gaseous SiF3(O2CH)⁻, doublet, anion of: trifluoro(formato)silane; ωB97X-D3(BJ); q_Hirshfeld(Si): 0.49 e; algebraically smallest Hirshfeld charge of an individual fluorine atom: -0.29 e; maximum F partial atomic charge (Hirshfeld): -0.26 e; Hirshfeld charge on the formato ligand: -0.68 e; Hirshfeld ρ_s(Si): 0.04; lowest Hirshfeld atomic spin density among the F atoms: 0.00
monoclinic Ga2O3, Mg–vacancy complex (Mg_Ga–V_O), charge 0, spin 1/2, on the O site with 3 Ga at a mean 1.91 Å and the Ga site with 6 O at a mean 2.00 Å, about C1 symmetry, nucleus: Mg with 5 O at 1.96 to 2.11 Å, part of the defect, 3.45 Å from the atom with the most spin; r2SCAN on HSE06 geometries (remark: this charge is never the stable one; the isotropic part lacks core polarization); ²⁵Mg isotropic hyperfine coupling constant: -2.40 MHz; anisotropic ²⁵Mg hyperfine coupling constant b (A∥ = a + 2b): -0.46 MHz
acid dissociation equilibrium HCN ⇌ H⁺ + CN⁻ in aqueous solution, ligand, in any protonation state: cyanide; ωB97M-V/SMD//B3LYP-D4 with no outer waters and a literature proton hydration energy (remark: this method missed its lab check; the method's mean absolute error on like measurements is 3.0 log units); pK_a at 25 °C: 9.7; standard Gibbs energy of reaction (Δ_rG°) at 25 °C: 55.1 kJ/mol
transition state in the aqueous oxidation of the Si-H bond of Si(GeH3)(SiH3)2-H (a cluster model of SiGe) by peracetic acid, 3 further explicit waters, etchant at 1 mol/L, one-step oxidation; at this point: Si-O forms, H-O forms, Si-H breaks, O-O breaks and 2 H transfers; B3LYP-D4/C-PCM; Si-H bond distance (bond to the leaving group): 1.597 Å; absolute value of the imaginary frequency: 781 cm⁻¹; forming Si–O bond distance: 2.907 Å; attack angle relative to the bond to the leaving group: 9 degrees
the reaction SiH2Cl2* → SiH2Cl* + Cl* on Cu(111); optB88-vdW//rev-vdW-DF2 (remark: not checked against measurements); reaction energy for separately adsorbed reactants and products: -0.48 eV
CH3CH(CH3)NC(CH3)N adsorbed on Al/Co-terminated CoAl(110); optB88-vdW//rev-vdW-DF2 (remark: the same calculation in rev-vdW-DF2 missed its lab check); ΔE_f (vs. CH4(g), NH3(g), H2(g)): 2.96 eV
AlH(dmap) adsorbed on Al/Ni-terminated NiAl(110), dmap: 1-dimethylamino-2-propoxide; rev-vdW-DF2; r(Al–N) within the adsorbate: 2.14 Å; largest C-N bond length inside the adsorbate: 1.49 Å; r(Al–H) within the adsorbate: 1.61 Å
pristine platinum (111) surface, one impact of a neutral 4 eV Xe atom, incident at 45° from the normal, on a line that passes 1.69 Å from Pt at the top and 0.41 Å from Pt at the top, slab at 0 K, depths below the host's highest atom, negative above it; r2SCAN molecular dynamics (remark: one trajectory, not a mean); instantaneous projectile kinetic energy (t = 1.3 fs): 4.06 eV; instantaneous projectile kinetic energy (t = 27.2 fs): 4.10 eV; instantaneous projectile kinetic energy (t = 53.7 fs): 4.11 eV; instantaneous projectile kinetic energy (t = 80.2 fs): 4.03 eV; instantaneous projectile kinetic energy (t = 107.3 fs): 3.53 eV; instantaneous projectile kinetic energy (t = 131 fs): 2.35 eV